Simulation summary

1. Y2CuIn in Fm-3m, cubic: r2SCAN mean net atomic charge of Y from Bader analysis 1.53 e, mean net atomic charge of Cu from Bader analysis -1.22 e, mean net atomic charge of In from Bader analysis -1.84 e
2. RaPb2Br6 in P-31m: r2SCAN+rVV10 mean net atomic charge of Ra from Bader analysis 1.63 e, mean net atomic charge of Pb from Bader analysis 1.22 e, mean net atomic charge of Br from Bader analysis -0.68 e
3. Sc5ZrIn3 in P63/mcm, hexagonal: r2SCAN mean net atomic charge of Sc from Bader analysis 1.27 e, mean net atomic charge of Zr from Bader analysis 0.37 e, mean net atomic charge of In from Bader analysis -2.24 e
4. YCu3Au2 in P6/mmm, hexagonal: r2SCAN mean net atomic charge of Y from Bader analysis 1.83 e, mean net atomic charge of Cu from Bader analysis -0.03 e, mean net atomic charge of Au from Bader analysis -0.88 e
5. Sr5Zn2Bi5 in C2/m, monoclinic: r2SCAN+rVV10 mean net atomic charge of Sr from Bader analysis 1.37 e, mean net atomic charge of Zn from Bader analysis -0.19 e, mean net atomic charge of Bi from Bader analysis -1.29 e
6. IrNb3Te6 in P6322, hexagonal: r2SCAN mean net atomic charge of Ir from Bader analysis -0.36 e, mean net atomic charge of Nb from Bader analysis 1.11 e, mean net atomic charge of Te from Bader analysis -0.50 e
7. Eu2MnH6 in Fm-3m, cubic: r2SCAN mean net atomic charge of Eu from Bader analysis 1.47 e, mean net atomic charge of Mn from Bader analysis 0.58 e, mean net atomic charge of H from Bader analysis -0.59 e
8. Ba4Zr3TiO12 in P4/mmm, tetragonal: r2SCAN mean net atomic charge of Ba from Bader analysis 1.58 e, mean net atomic charge of Zr from Bader analysis 2.64 e, mean net atomic charge of Ti from Bader analysis 2.32 e, mean net atomic charge of O from Bader analysis -1.38 e
9. Cs3La2DySe6 in C2/m, monoclinic: r2SCAN+rVV10 mean net atomic charge of Cs from Bader analysis 0.77 e, mean net atomic charge of La from Bader analysis 1.86 e, mean net atomic charge of Dy from Bader analysis 1.91 e, mean net atomic charge of Se from Bader analysis -1.32 e
10. RhPS in P213, cubic: r2SCAN mean net atomic charge of Rh from Bader analysis 0.26 e, mean net atomic charge of P from Bader analysis 0.31 e, mean net atomic charge of S from Bader analysis -0.57 e
11. CaAl2As2O7 in R32, rhombohedral: r2SCAN mean net atomic charge of Ca from Bader analysis 1.69 e, mean net atomic charge of Al from Bader analysis 2.56 e, mean net atomic charge of As from Bader analysis 1.77 e, mean net atomic charge of O from Bader analysis -1.48 e
12. RbMnAuS2 in Cmme: r2SCAN+rVV10 mean net atomic charge of Rb from Bader analysis 0.83 e, mean net atomic charge of Mn from Bader analysis 1.15 e, mean net atomic charge of Au from Bader analysis 0.00 e, mean net atomic charge of S from Bader analysis -0.99 e
13. La4Au5Zn3 in Pm, monoclinic: r2SCAN mean net atomic charge of La from Bader analysis 1.55 e, mean net atomic charge of Au from Bader analysis -1.18 e, mean net atomic charge of Zn from Bader analysis -0.09 e
14. Na2Fe(CO3)(PO4) in P21/m: r2SCAN+U mean net atomic charge of Na from Bader analysis 0.90 e, mean net atomic charge of Fe from Bader analysis 1.98 e, mean net atomic charge of C from Bader analysis 2.38 e, mean net atomic charge of P from Bader analysis 3.88 e, mean net atomic charge of O from Bader analysis -1.43 e
15. Nb2Rh6B in Fm-3m: r2SCAN mean net atomic charge of Nb from Bader analysis 1.52 e, mean net atomic charge of Rh from Bader analysis -0.54 e, mean net atomic charge of B from Bader analysis 0.23 e
16. MgCu8Sn3 in P3m1: r2SCAN mean net atomic charge of Mg from Bader analysis 1.61 e, mean net atomic charge of Cu from Bader analysis -0.24 e, mean net atomic charge of Sn from Bader analysis 0.11 e